First-principles data

Ag1 Hg1 I1 S1 in P2<sub>1</sub>2<sub>1</sub>2<sub>1</sub>, orthorhombic
functional: r2SCAN+rVV10
electron effective mass along [100]: 0.23 m_e
effective electron mass in the c direction: 0.35 m_e
electron effective mass along [010]: 0.36 m_e

C1 Hf4 N2 in C2/m, monoclinic
functional: DFT-r2SCAN
number of electrons in occupied 5d states per Hf atom: 2.7
occupied Hf 5d band centre relative to E<sub>F</sub>: -3.34 eV
number of electrons in occupied 2p states per C atom: 3.3
occupied C 2p band centre relative to E<sub>F</sub>: -3.62 eV
number of electrons in occupied 2p states per N atom: 4.1
occupied N 2p band centre relative to E<sub>F</sub>: -5.47 eV

cobalt vanadium silicide (Co<sub>2</sub>VSi) in Fm-3m, cubic
functional: DFT-r2SCAN
reflectivity (450 nm): 62 %
reflectivity (550 nm): 50 %
reflectivity (633 nm): 44 %
reflectivity (650 nm): 43 %

yttrium manganese bromide (Y<sub>6</sub>MnBr<sub>10</sub>) in P-1, triclinic
functional: r2SCAN+rVV10
magnetization M: 0.00 μB/atom

BaBi4O6Br2 in I4/mmm
functional: r2SCAN+rVV10
abs(C<sub>Q</sub>) for Br: 46.2 MHz
frequency of the uppermost Br NQR line: 23.1 MHz

As1 Ba4 Se3 in Pm-3m, cubic
functional: r2SCAN+rVV10
heat of formation: -2.02 eV atom⁻¹

YAl<sub>3</sub> intermetallic in P6<sub>3</sub>/mmc, hexagonal
functional: DFT-r2SCAN
reflectivity (450 nm): 61 %
reflectivity (550 nm): 61 %
reflectivity (633 nm): 60 %
reflectivity (650 nm): 60 %

scandium rhodium germanide (Sc<sub>4</sub>RhGe<sub>8</sub>) in Pmm2, orthorhombic
functional: DFT-r2SCAN
400–700 nm absorption cross section per volume of a sphere in water in the small-particle limit: 14 μm²/μm³
700–1350 nm absorption cross section per volume of a sphere in water in the small-particle limit: 5.5 μm²/μm³

BaLaCu2As2 in P-3m1
functional: DFT-r2SCAN
elastic stiffness C11: 147 GPa
elastic stiffness C12: 46.7 GPa
elastic stiffness C13: 39.2 GPa
elastic stiffness C33: 118 GPa
elastic stiffness C44: 40.9 GPa
elastic stiffness C14: 3.2 GPa

B2 Cd1 O6 Pb2 in C2/m, monoclinic
functional: r2SCAN shifted to the HSE06 gap+SOC
n(0): 2.14
high-frequency relative permittivity: 4.60
index of refraction at 589 nm: 2.22
double refraction at long wavelengths: 0.174
optical birefringence at 589 nm: 0.207
Abbe number (ν<sub>d</sub>): 20

Ag<sub>4</sub>ZnGa intermetallic in Pnma, orthorhombic
functional: DFT-r2SCAN
number of electrons in occupied 4p states per Ga atom: 2.6
occupied Ga 4p band centre relative to E<sub>F</sub>: -3.61 eV

Fe1 K1 N1 O7 P1 in P-1, triclinic
functional: r2SCAN+U shifted to the HSE06 gap
n(0): 1.69
high-frequency relative permittivity: 2.84
index of refraction at 589 nm: 1.72
double refraction at long wavelengths: 0.119
optical birefringence at 589 nm: 0.124
Abbe number (ν<sub>d</sub>): 24

SrCoCmO<sub>4</sub> in I4mm, tetragonal
functional: r2SCAN+U
separation of the two highest valence bands in the VBM spin channel: 0.00 eV

Hf2Pd2Sn in P4/mbm
functional: DFT-r2SCAN
400–700 nm absorption cross section per volume of a sphere in water in the small-particle limit: 13 μm²/μm³
700–1350 nm absorption cross section per volume of a sphere in water in the small-particle limit: 3.6 μm²/μm³

Mg<sub>2</sub>PdPt intermetallic in I4/mmm, tetragonal
functional: DFT-r2SCAN
400–700 nm absorption cross section per volume of a sphere in water in the small-particle limit: 23 μm²/μm³
700–1350 nm absorption cross section per volume of a sphere in water in the small-particle limit: 3.8 μm²/μm³

ZnIn6Sb2 in P-62m
functional: r2SCAN+rVV10
volume per atom: 26.0 Å³ per atom